Calculated properties

PBE0-D3(BJ) run on gaseous Ga(NMe2)2 finished: distance from the central Ga to the ligand N atom = 1.851 angstrom, intrinsic atomic orbital charge on the central Ga = 0.55 e, net Bader charge on the Ga center = 1.01 e